Calculations on the scandium aluminum nitride ScAl₃N₄ (space group Pmm2, orthorhombic) (lattice parameters set to GaAl₃N₄ values) with PBE (remark: without LO-TO splitting) yield a highest phonon wavenumber at q = 0 (without LO–TO splitting) of 775 cm⁻¹. With GFN1-xTB (tight binding), we obtain for the iridium nickel silicide IrNi₃Si₈ (space group Cmmm, orthorhombic) (remark: without LO-TO splitting) a highest phonon wavenumber at q = 0 (without LO–TO splitting) of 295 cm⁻¹. With PET-OMat-S (machine-learned potential), we obtain for the sodium lanthanum hafnium oxide NaLaHf₂O₆ (space group I4̄2m, tetragonal) (remark: without LO-TO splitting) a highest phonon wavenumber at q = 0 (without LO–TO splitting) of 805 cm⁻¹. Calculations on In₄AlBP₆ (space group P3m1, trigonal) with PET-OMAD-S (machine-learned potential) (remark: without LO-TO splitting) yield a highest phonon wavenumber at q = 0 (without LO–TO splitting) of 669 cm⁻¹. Calculations on HfTiO4 (space group Pc) with PBEsol (remark: without LO-TO splitting) yield a highest phonon wavenumber at q = 0 (without LO–TO splitting) of 773 cm⁻¹. Calculations on In₃PAs₂ (space group Imm2, orthorhombic) with PBEsol (remark: without LO-TO splitting) yield a highest phonon wavenumber at q = 0 (without LO–TO splitting) of 305 cm⁻¹. Calculations on the indium gallium antimonide InGaSb₂ (space group P3m1, trigonal) ((101̄0) in-plane biaxial strain of -2%) with PET-MAD-S 1.6 (machine-learned potential) (remark: without LO-TO splitting) yield a highest phonon wavenumber at q = 0 (without LO–TO splitting) of 215 cm⁻¹. With SevenNet-0+D3(BJ) (machine-learned potential), we obtain for ScGaAl2O6 (space group Cm) (remark: without LO-TO splitting) a highest phonon wavenumber at q = 0 (without LO–TO splitting) of 811 cm⁻¹.